First-principles data

Crystal	Space group	Method	Result
lanthanum platinum borocarbide	I4/mmm, tetragonal	r²SCAN	logarithmic moment ω_log of the Eliashberg spectral function at the r2SCAN level 21.4 meV; intrinsic London penetration depth calculated with r²SCAN 55 nm; ξ_0 (clean limit, r2SCAN) 44 nm; Fermi-surface variation of the superconducting energy gap Δ calculated with r2SCAN 96 %; λ⟨ω²⟩ (r2SCAN) 1126 meV²
TaV2C	P4/nmm	r²SCAN	logarithmic moment ω_log of the Eliashberg spectral function at the r2SCAN level 22.1 meV; intrinsic London penetration depth calculated with r²SCAN 66 nm; ξ_0 (clean limit, r2SCAN) 31 nm; Fermi-surface variation of the superconducting energy gap Δ calculated with r2SCAN 59 %; λ⟨ω²⟩ (r2SCAN) 592 meV²
delta-titanium nitride	-	r²SCAN	logarithmic moment ω_log of the Eliashberg spectral function at the r2SCAN level 33.6 meV; intrinsic London penetration depth calculated with r²SCAN 33 nm; ξ_0 (clean limit, r2SCAN) 49 nm; Fermi-surface variation of the superconducting energy gap Δ calculated with r2SCAN 36 %; λ⟨ω²⟩ (r2SCAN) 1271 meV²
ThSbTe	P4/nmm, tetragonal	r²SCAN	logarithmic moment ω_log of the Eliashberg spectral function at the r2SCAN level 10.9 meV; intrinsic London penetration depth calculated with r²SCAN 56 nm; ξ_0 (clean limit, r2SCAN) 5319 nm; λ⟨ω²⟩ (r2SCAN) 56 meV²
HfTi2N3	Immm, orthorhombic	r²SCAN	logarithmic moment ω_log of the Eliashberg spectral function at the r2SCAN level 26.6 meV; intrinsic London penetration depth 38 nm; ξ_0 (clean limit, r2SCAN) 46 nm; Fermi-surface variation of the superconducting energy gap Δ calculated with r2SCAN 45 %; λ⟨ω²⟩ (r2SCAN) 1054 meV²
Hf3BN2	Cmcm, orthorhombic	r²SCAN	logarithmic moment ω_log of the Eliashberg spectral function at the r2SCAN level 24.2 meV; intrinsic London penetration depth calculated with r²SCAN 53 nm; ξ_0 (clean limit, r2SCAN) 218 nm; Fermi-surface variation of the superconducting energy gap Δ calculated with r2SCAN 84 %; λ⟨ω²⟩ (r2SCAN) 883 meV²; depairing current density J_d of the defect-free crystal 16.6 MA/cm²
tin sesquiselenide	P-3m1, trigonal	r²SCAN	logarithmic moment ω_log of the Eliashberg spectral function at the r2SCAN level 8.2 meV; intrinsic London penetration depth calculated with r²SCAN 101 nm; ξ_0 (clean limit, r2SCAN) 133 nm; Fermi-surface variation of the superconducting energy gap Δ calculated with r2SCAN 59 %; λ⟨ω²⟩ (r2SCAN) 81 meV²
zirconium monoarsenide	Fm-3m, cubic	r²SCAN	logarithmic moment ω_log of the Eliashberg spectral function at the r2SCAN level 12.5 meV; intrinsic London penetration depth calculated with r²SCAN 45 nm; ξ_0 (clean limit, r2SCAN) 72 nm; Fermi-surface variation of the superconducting energy gap Δ calculated with r2SCAN 68 %; λ⟨ω²⟩ (r2SCAN) 196 meV²